We ran r²SCAN+rVV10 on orthorhombic PuSeI (Pmmn, no. 59) and found that its net moment is 0.00 μB per atom. We ran r²SCAN+rVV10 on rhombohedral Rb$_3$Sc$_3$CrSe$_8$ (R$\bar{3}$m, no. 166) and found that its net moment is 0.18 μB per atom. We ran r²SCAN+U on orthorhombic bismuth ferrite and found that its net moment is 0.00 μB per atom. As measured, BiFeO3 (perovskite) has a saturation moment per atom of 0.01 μB (in a saturating field, 5 K, weak ferromagnetism of canted antiferromagnet, epitaxial film, SQUID magnetometry). When triclinic C$_6$H$_{12}$CoN$_8$O$_8$ (P$\bar{1}$, no. 2) is calculated with r²SCAN+rVV10, the net moment is 0.00 μB per atom. When monoclinic Sc$_2$Mn$_4$Al$_3$C$_3$ (C2/c, no. 15) is calculated with r2SCAN, the net moment is 0.12 μB per atom. We ran r2SCAN on tetragonal CuGa$_3$Cr$_8$Se$_{16}$ (P$\bar{4}$m2, no. 115) and found that its net moment is 0.91 μB per atom. When Sr2CePaAs4 (P2/m) is calculated with r²SCAN+rVV10, the net moment is 0.12 μB per atom. We ran r2SCAN on MnPd9Te2 (P4/mmm) and found that its net moment is 0.39 μB per atom. We ran r2SCAN on tetragonal CrMn$_2$SbN (P4/mmm, no. 123) and found that its net moment is 0.00 μB per atom. We ran r²SCAN+rVV10 on K3YNp2S6 (C2/m) and found that its net moment is 0.67 μB per atom. We ran r2SCAN on monoclinic La$_4$Zn$_2$S (C2/m, no. 12) and found that its net moment is 0.00 μB per atom. We ran r2SCAN on V6GaSi (Amm2) and found that its net moment is 0.00 μB per atom. When tetragonal Zr$_2$Co$_2$Al (P4/mbm, no. 127) is calculated with r2SCAN, the net moment is 0.00 μB per atom. When orthorhombic Tl$_2$SrNpF$_8$ (Pmmm, no. 47) is calculated with r2SCAN, the net moment is 0.25 μB per atom. We ran r²SCAN+rVV10 on La2USe5 (Pnma) and found that its net moment is 0.00 μB per atom. We ran r2SCAN on RbLi6IrO6 (R-3m) and found that its net moment is 0.00 μB per atom.